PBEsol+D3(BJ) run on 3C-SiC(110) in F4̄3m, slab thickness 10.8 Å, H-passivated finished: E_vac − E_CBM = 3.37 eV
RPBE run on ScInN2 in Pmmn, (010) surface, 9.0 Å film (remark: doubtful: it includes the strain energy of another functional's geometry) finished: surface formation energy = 0.63 J/m^2
GGA-PBEsol run on GaAl₂P₂As(010) in Imm2, 5.9 Å thick finished: surface formation energy = 0.95 J/m^2
GGA-PBEsol run on Li₅TaO₅ in C2/m, W_Ta, 1 out of 6 finished: a-axis length = 9.697 Å, b-axis lattice constant = 3.989 Å, lattice parameter c = 5.786 Å, average distance from the dopant site to its 6 nearest neighbors = 1.968 Å, ΔV_atom/V_atom = -0.299 %
GGA-PBEsol run on CdZnS₂(112̄0) in R3m, 7.9 Å thick finished: VBM depth below vacuum = 6.04 eV
GGA-PBE run on L10 PdZn(101), 4.4 Å thick finished: computed energy band gap = 0.00 eV
optB88-vdW run on Ta₃Ge₄Si₂(001) in C2, 20.0 Å thick finished: mean density of states in a window of roughly ±0.2 eV centred on E_F = 0.546 states/eV per atom
PBE0 run on AgO₄I in I4̄2m, Se_I, 1 out of 4 (remark: doubtful) finished: computed maximum bandgap in the neighbourhood of the Fermi energy = 1.464 eV, total magnetization of the cell = 0.005 μ_B, highest spin magnetic moment among all atomic sites = 0.077 μ_B; vs lab value: undoped AgO4I (I41/a): band gap = 1.69 eV (direct)